## InAl7N8 (Cm), interstitial B, an ordered alloy
r2SCAN meta-GGA results
remark: this charge state isn't settled
Q_Bader(B), q = -1: -0.56 e